| compound | space group | case | method | remark | ΔH_f [eV per atom] | experiment |
|---|---|---|---|---|---|---|
| InAl3O6 | R-3 | - | MACE-MPA-0 (machine-learned potential) | - | -2.73 | - |
| Mo2S8VW | Imm2, #44 | - | r2SCAN+D3(BJ) | - | -1.05 | - |
| Pd2Ni2GeSi3 | Pm | - | r2SCAN+rVV10 | doubtful: it includes the strain energy of another functional's geometry | -0.44 | - |
| F18Li6PdV2 | C2, #5 | - | PBE+U | - | -2.91 | - |
| AlB5N3P3 | P-6m2, #187 | - | rev-vdW-DF2 | - | -0.03 | - |
| AsBr2KSn2 | P-6m2, #187 | - | PBE | - | -0.86 | - |
| CrMoO6 | P4mm, #99 | - | PBEsol | - | -1.75 | - |
| Lu2N2S2Zr | P-6m2, #187 | - | PET-OMAD-S (machine-learned potential) | - | -1.47 | - |
| NiRb3Sn4 | Pmmn, #59 | - | PBE | - | -0.18 | - |
| NbTaTe5 | Pm, #6 | - | r2SCAN | doubtful: it includes the strain energy of another functional's geometry | -0.06 | - |
| tetragonal spinel LiZnNbO4 | P4322 | - | revPBE | doubtful: it includes the strain energy of another functional's geometry | -2.08 | - |
| MnSnO3 | R3c | - | PBEsol | not the ground state | -1.56 | - |
| MgO3Zn2 | Cmc21, #36 | ordered Cmc21 structure with 33% unlike-atom pairs | PBE | - | -1.85 | - |
| Ge5Pb2Si5 | P3m1, #156 | - | PBE | - | 0.21 | - |
| W3ZrSe8 | P-6m2 | - | MACE-MPA-0 (machine-learned potential) | doubtful: it includes the strain energy of another functional's geometry | -0.65 | - |
| In2Al2P3Sb | Amm2 | Ima2 order | PBEsol | - | -0.25 | - |
| BiGeInSe4 | I-4m2, #119 | - | LAK | doubtful: it includes the strain energy of another functional's geometry | -0.19 | - |
| SrMg2 | I4/mmm | - | optB88-vdW | doubtful: it includes the strain energy of another functional's geometry | -0.05 | SrMg2 (Laves phase, P63/mmc): formation enthalpy = -21.3 kJ/mol |
| Si5Sn3 | Pm, #6 | - | optB86b-vdW | - | 0.12 | - |
| BiF12Li2P | P-1, #2 | - | PW91 | doubtful: it includes the strain energy of another functional's geometry | -2.45 | - |
| CNRuTa | P4/mmm, #123 | - | r2SCAN+rVV10 | doubtful: it includes the strain energy of another functional's geometry | -0.15 | - |
| B5InP6 | Amm2, #38 | - | r2SCAN+D3(BJ) | doubtful: it includes the strain energy of another functional's geometry | 0.21 | - |
| CSiSn | Cm, #8 | - | PBE | - | 0.42 | - |
| AuInS3 | C2/c, #15 | - | PBEsol | - | -0.25 | - |
| CaO4VY | Cmcm, #63 | - | PBE+U | - | -3.17 | - |
| Cr3SnP | P-421m | - | LDA | doubtful: it includes the strain energy of another functional's geometry | 0.18 | - |
| CHf2O6 | C2, #5 | - | revPBE | - | -2.39 | - |
| Ag2BiCu7Sn2 | P3m1, #156 | - | PBEsol | doubtful: it includes the strain energy of another functional's geometry | 0.12 | - |
| TaNbV2O10 | Pm | - | r2SCAN | - | -2.67 | - |
| HfRu4Si4Ta | P4/mmm, #123 | - | PET-OMat-S (machine-learned potential) | - | -0.53 | - |
| Ti3PtS8 | R-3m | - | RPBE | doubtful: it includes the strain energy of another functional's geometry | -0.90 | - |
| AlGa2N4Sc | Cm, #8 | - | r2SCAN | doubtful: it includes the strain energy of another functional's geometry | -0.97 | - |